r²SCAN+rVV10 run on methylated a-SiO2 (SiOCH model) with 2.8 Si-CH3 and 1.4 OH per nm², reaction O-H* + MoCl5 → O-MoCl4* + HCl, 1.45 nm² periodic slab model (remark: one patch of a glass that a learned potential made; the slab may have a lower form) finished: dTS(H–Cl) of the bond formed in the reaction = 1.47 Å, dTS(Mo–O) of the bond formed in the reaction = 1.99 Å, dTS(O–H) of the bond cleaved in the reaction = 1.30 Å, dTS(Mo–Cl) of the bond cleaved in the reaction = 2.67 Å, lower bound on the saddle-point imaginary frequency = 706 cm-1, zero-point correction to the TS energy referenced to the separated reactants = -0.12 eV